Computed values

Within r²SCAN, LaAs2P (Pm) is found to have a color coordinate L* of 71, a CIELAB red-green coordinate a* of 0.00, a b* coordinate in CIELAB colour space of 0.00 and a colour coordinate C* (CIELAB) of 0.00.
tetragonal Sn3AuRh4La2 (P-4m2) was studied in r²SCAN, where its color coordinate L* equals 77, its CIELAB red-green coordinate a* equals 1, its b* coordinate in CIELAB colour space equals 0.00 and its colour coordinate C* (CIELAB) equals 1.
Within r²SCAN, monoclinic Ni8Ge2Sb (C2/m) is found to have a color coordinate L* of 77, a CIELAB red-green coordinate a* of 0.00, a b* coordinate in CIELAB colour space of 7 and a colour coordinate C* (CIELAB) of 7.
MgRhIrZn (F-43m) was studied in r²SCAN, where its color coordinate L* equals 75, its CIELAB red-green coordinate a* equals 5, its b* coordinate in CIELAB colour space equals 3 and its colour coordinate C* (CIELAB) equals 5.
monoclinic La6PTe3S2 (C2/m) was studied in r2SCAN+rVV10, where its color coordinate L* equals 46, its CIELAB red-green coordinate a* equals -1, its b* coordinate in CIELAB colour space equals -12 and its colour coordinate C* (CIELAB) equals 12.
Within r²SCAN, CaRuGa2 (Pnma) is found to have a color coordinate L* of 72, a CIELAB red-green coordinate a* of 1, a b* coordinate in CIELAB colour space of 0.00 and a colour coordinate C* (CIELAB) of 1.
Within r²SCAN, orthorhombic ZrGe3 (Cmcm) is found to have a color coordinate L* of 82, a CIELAB red-green coordinate a* of -1, a b* coordinate in CIELAB colour space of 1 and a colour coordinate C* (CIELAB) of 2.
Within r²SCAN, monoclinic GaZn4Au2 (C2/m) is found to have a color coordinate L* of 87, a CIELAB red-green coordinate a* of 0.00, a b* coordinate in CIELAB colour space of 0.00 and a colour coordinate C* (CIELAB) of 1.
Within r²SCAN, orthorhombic Cu2LaCa (Amm2) is found to have a color coordinate L* of 78, a CIELAB red-green coordinate a* of 0.00, a b* coordinate in CIELAB colour space of 6 and a colour coordinate C* (CIELAB) of 6.
Within r²SCAN, rhombohedral Y4N3S (R-3m) is found to have a color coordinate L* of 36, a CIELAB red-green coordinate a* of 6, a b* coordinate in CIELAB colour space of -23 and a colour coordinate C* (CIELAB) of 24.
orthorhombic Ir5CrTi6 (Cmmm) was studied in r²SCAN, where its color coordinate L* equals 81, its CIELAB red-green coordinate a* equals -1, its b* coordinate in CIELAB colour space equals 6 and its colour coordinate C* (CIELAB) equals 6.
Within r2SCAN+rVV10, cubic CdPo (F-43m) is found to have a color coordinate L* of 68, a CIELAB red-green coordinate a* of -6, a b* coordinate in CIELAB colour space of 4 and a colour coordinate C* (CIELAB) of 7.
Within r²SCAN, monoclinic Sc4CCl5 (C2/m) is found to have a color coordinate L* of 64, a CIELAB red-green coordinate a* of -13, a b* coordinate in CIELAB colour space of 24 and a colour coordinate C* (CIELAB) of 27.
trigonal In2SrBa2 (P-3m1) was studied in r²SCAN, where its color coordinate L* equals 80, its CIELAB red-green coordinate a* equals -5, its b* coordinate in CIELAB colour space equals 6 and its colour coordinate C* (CIELAB) equals 8.
tetragonal Cu4La2AsP3 (P-4m2) was studied in r²SCAN, where its color coordinate L* equals 75, its CIELAB red-green coordinate a* equals 0.00, its b* coordinate in CIELAB colour space equals -3 and its colour coordinate C* (CIELAB) equals 3.
Within r²SCAN, tetragonal PdTi10Sb5 (I422) is found to have a color coordinate L* of 71, a CIELAB red-green coordinate a* of 5, a b* coordinate in CIELAB colour space of 0.00 and a colour coordinate C* (CIELAB) of 5.
MgPd2Al3 (P6/mmm) was studied in r²SCAN, where its color coordinate L* equals 86, its CIELAB red-green coordinate a* equals 3, its b* coordinate in CIELAB colour space equals 7 and its colour coordinate C* (CIELAB) equals 8.
rhombohedral La8Ge3AsTe4 (R-3m) was studied in r2SCAN+rVV10, where its color coordinate L* equals 63, its CIELAB red-green coordinate a* equals -1, its b* coordinate in CIELAB colour space equals -4 and its colour coordinate C* (CIELAB) equals 4.
Sc2CoGe3 (Cm) was studied in r²SCAN, where its color coordinate L* equals 78, its CIELAB red-green coordinate a* equals 2, its b* coordinate in CIELAB colour space equals 3 and its colour coordinate C* (CIELAB) equals 3.
Within r²SCAN, tetragonal InSc2Y (I-4m2) is found to have a color coordinate L* of 78, a CIELAB red-green coordinate a* of -1, a b* coordinate in CIELAB colour space of 6 and a colour coordinate C* (CIELAB) of 6.
Within r²SCAN, orthorhombic SnNi2Y2 (Immm) is found to have a color coordinate L* of 78, a CIELAB red-green coordinate a* of -2, a b* coordinate in CIELAB colour space of 6 and a colour coordinate C* (CIELAB) of 6.
alpha-MoSi2 (I4/mmm) was studied in r²SCAN, where its color coordinate L* equals 74, its CIELAB red-green coordinate a* equals 0.00, its b* coordinate in CIELAB colour space equals -6 and its colour coordinate C* (CIELAB) equals 6.
Within r²SCAN, NiPdPt4 (P4/mmm) is found to have a color coordinate L* of 88, a CIELAB red-green coordinate a* of 1, a b* coordinate in CIELAB colour space of 4 and a colour coordinate C* (CIELAB) of 4.
tetragonal Ga3InAg4La2 (P-4m2) was studied in r²SCAN, where its color coordinate L* equals 78, its CIELAB red-green coordinate a* equals 0.00, its b* coordinate in CIELAB colour space equals 8 and its colour coordinate C* (CIELAB) equals 8.